AlMe2Cl adsorbed on fluorinated monoclinic HfO2(001), with 7.6 bridging F per nm², non-dissociative adsorption, θ = 0.95 nm⁻² by RPBE-D3//r²SCAN+rVV10 (remark: not checked against measurements; one of several forms of this termination; the surface is metastable, as it has a lower form) → adsorption energy relative to ½ [AlMe2Cl]2 -1.05 eV